Simulation summary

Crystal & Case & Functional & Remark & Initial-state part of the Be 1s shift (relative to Be on Ga's site at charge -1) [eV] & Final-state (screening) part of the Be 1s shift (relative to Be on Ga's site at charge -1) [eV] \\
\hline
monoclinic Ga$_2$O$_3$ & nearest-neighbor $\mathrm{Hf_{Ga}}$–$\mathrm{Be_{Ga}}$ pair, charge 0, on the Ga site with 6 O at 1.94 to 2.08 Å and the Ga site with 4 O at 1.84 to 1.87 Å, atom: Be with 4 O at 1.63 to 1.74 Å, part of the defect & r²SCAN ΔSCF & such values missed their lab check, which had only other elements; functionals differ on Be's initial-state shifts & 0.51 & -0.03 \\